* an As vacancy near the interface of Al2O3 on In-terminated InAs(001), 2.0 Å into the InAs from interface 1, the upper cation-terminated (001) face of InAs against Al2O3, at a site bonded to 4 In: TASK (remark: one site in one model; a nearby site is lower; a lower state of another sort isn't counted; includes a wider rearrangement of the stack; the defect moves or rebonds away from this site; not converged with the cell's size; a charge may be bound only by the small cell; the same calculation in HSE06 missed its lab check) effective Hubbard correlation energy U of the defect at charge +1 1.16 eV, effective Hubbard correlation energy U of the defect at charge 0 -0.29 eV
* amorphous-phase GeSe2, reaction Ge-Se + H2S → Ge-SH + H-Se of one molecule with one Ge-Se bond, at one 2.38 Å bond picked for a low product, with the attacked Ge bonded to 4 Se, and the leaving Se to 2 Ge at an angle of 81° to the bond: r²SCAN on r²SCAN+rVV10 geometries (remark: not checked against measurements; a learned potential made the glass) relative energy ΔE of the reactant complex (free gas + empty glass = 0) -0.12 eV